Computed values

Q: What does r²SCAN give for grain-boundary diffusion of B in the bcc Mo Σ13 (431)[-111] symmetric tilt boundary (remark: this method missed its lab check)?
A: The energy of substitutional B above the most favourable B configuration there is 1.12 eV and the relative energy of interstitial B, referenced to the most stable B state there is 0.00 eV.